Computed values

According to r²SCAN+rVV10, interstitial Ta in As2Se3 (C2/m) (remark: the guest may have taken a host atom's site) has a tantalum Bader net charge at a total defect charge of +5 of 1.95 e.